{"formula": "m-HfO2", "case": "Cu substitutional on Hf, μ_tot(q = 0) = 1 μB, μ_tot(q = -1) = 2 μB, q = -1 in a metastable atomic configuration", "xc": "r2SCAN", "remark": "the same atoms are lower as another defect; a lower electronic state was found; one vibration describes it poorly; the host also self-traps holes; from an extrapolated curve; such barriers missed their lab check, and real ones can be far lower", "classical barrier for hole capture at charge state -1 (configuration-coordinate diagram) [eV]": 0.45, "Marcus barrier for hole capture in charge state -1 [eV]": 0.20}